VTi3B4 [Cm], +1.5% uniaxial strain along [100], other dimensions held by SevenNet-l3i5 (machine-learned potential) → E_strained − E_unstrained 2.379 meV per atom, stress along the uniaxial loading direction (positive for tension) 4.968 GPa
AlFe2B2 [Cmmm], +3.6% uniaxial strain along [100], other dimensions held by DFT-r2SCAN (remark: doubtful) → E_strained − E_unstrained 15.92 meV per atom